Computed values

r2SCAN+D4 predicts that BeHgZn2Te4 (P-4m2) has an electron effective mass of 0.11 m_e.
DFT (PBEsol) predicts that ZnGa2O4 (Imma) has an electron effective mass of 0.22 m_e.
r2SCAN meta-GGA predicts that MgZr2O5 (Cmcm) has an electron effective mass of 1.58 m_e.
MGGAC predicts that Pb5CdS6 (P-3m1) has an electron effective mass of 0.29 m_e.
vdW-DF predicts that CsRbLi2I4 (Imm2) has an electron effective mass of 0.34 m_e.
r2SCAN meta-GGA predicts that TlInTi2O7 (C2) has an electron effective mass of 0.94 m_e.
r2SCAN meta-GGA predicts that NaTlCu2Te2 (P-3m1) has an electron effective mass of 0.36 m_e.
HISS predicts that Ag3PS4 (I-42m) has an electron effective mass of 0.26 m_e.